First-principles data

- Ir at an W site in a-WN, site average: RPBE on r2SCAN geometries (remark: not checked against measurements; a learned potential made the glass; some hops differ from the host atom's; only 2 sites gave a value; sites were chosen for an easy hop of the host's atom) solute–vacancy binding energy for an adjacent W vacancy (positive = attraction) 0.23 eV, vacancy-hop activation energy relative to W self-diffusion (migration barrier difference minus binding energy) -0.26 eV
- hydroxylated m-HfO2(001) (7.6 bridging OH nm⁻²) after exchange of 5.7 OH nm⁻² for F, surface unit cell of 1.05 nm²: RPBE//r2SCAN+rVV10 vacuum level offset between the modified and unmodified surfaces (modified minus unmodified), referenced to the bulk-like region of the slab 0.86 eV
- SnOF2 → SnF2 + O (gas phase): B2GP-PLYP-D3(BJ)//ωB97X-D3(BJ) (remark: not checked against measurements) bond dissociation energy at 0 K 1.88 eV
- gaseous TaCl2Br, name: bromodichlorotantalum: ωB97X-D3(BJ) (remark: a ground state's spin is unsure) r(Ta-Cl) (center to ligand) 2.273 Å, Ta–Br distance 2.439 Å, smallest angle subtended at tantalum by its bromine and chlorine neighbours 114 degrees, largest bromine–tantalum–chlorine bond angle 115 degrees, angle Cl-Ta-Cl 131 degrees
- amorphous Ga-Zn oxide (Ga:Zn = 2:1), O atom (bonded to 3 Ga at 1.85 to 1.91 Å), defect-free, quenched sample 2: DFT (r2SCAN) (remark: such values missed their lab check; a learned potential made the glass) ¹⁷O quadrupole coupling constant (C_Q) 6.15 MHz, asymmetry η_Q of the quadrupole coupling tensor 0.44
- an isolated pair of neutral Ti and Cd atoms, lowest electronic state found, positive if the Cd end is positive: scalar-relativistic r2SCAN μ at 0.3 Å separation 1.94 D, μ at 0.35 Å separation 2.95 D, μ at 0.4 Å separation 1.81 D, μ at 0.45 Å separation -2.58 D, μ at 0.5 Å separation -2.65 D, μ at 0.6 Å separation -3.88 D
- bare monoclinic WO3(001) substrate, ordered monolayer of the amine C18H39N (R-NH2 → RNH2*, R = octadecyl), packing density 1.84 molecules/nm², 1 per supercell: rev-vdW-DF2 (remark: this kind of calculation missed its lab check) monolayer thickness (top atom of the uncoated surface to top atom of the molecules, excluding H) 7.9 Å
- wurtzite AlN with Ca on 8.33% of the cation sites and Si on 8.33% of the cation sites, (0001) film at +2% biaxial strain, one quasi-random Al40Ca4Si4N48 cell: HSE06 on r2SCAN+rVV10 geometries (remark: this method missed its lab check) calculated electronic band gap (counting any defect levels) 4.2 eV
- boron nitride [F-43m], O_i, [defect] = 1×10²⁰ cm⁻³, q = -2, ignoring scattering from mobile carriers: r2SCAN + T-matrix and Boltzmann transport (remark: this method missed its lab check on dopants that give free carriers; the defect's scattering is probably a little low) mean defect-induced phonon scattering rate at 3 THz 1.1 ns⁻¹, mean defect-induced phonon scattering rate at 4 THz 3.6 ns⁻¹, mean defect-induced phonon scattering rate at 6 THz 21 ns⁻¹, mean defect-induced phonon scattering rate at 8 THz 100 ns⁻¹, mean defect-induced phonon scattering rate at 12 THz 250 ns⁻¹, mean defect-induced phonon scattering rate at 16 THz 250 ns⁻¹
- PhEt adsorbed on hydroxylated α-Al2O3(0001), with 15.3 bridging OH per nm², undissociated, 0.73 molecules/nm²: RPBE-D3//r2SCAN+rVV10 (remark: not checked against measurements) E_ad (negative values indicate attraction to the surface) -0.73 eV
- zinc-blende boron phosphide, Mo_B, Δμ_i = 0 for all elements, relative to the elemental phases: hybrid DFT (HSE06) (remark: a hybrid suits this metal reservoir poorly; not checked against measurements) midgap formation energy 4.98 eV, energetically most favorable charge state, Fermi level halfway between VBM and CBM 0.00 e, formation energy at the VBM for charge state +1 4.23 eV, formation energy at the VBM for charge state 0 4.98 eV, formation energy at the VBM for charge state -1 6.39 eV
- LaCl3(10-10), reaction La(hfac)2* + Cl* + Hhfac(g) → La(hfac)3* + HCl(g) at a top La atom (originally bonded to 8 Cl), 1.96 nm² cell: rev-vdW-DF2//r2SCAN+rVV10 (remark: not checked against measurements; a state may be metastable) ΔE_uptake of the ligand 0.27 eV